| Formula | Space group | Functional | V/N [Å³/atom] |
|---|---|---|---|
| AgAl7 intermetallic | Pmmm | DFT (LDA) | 16.0 |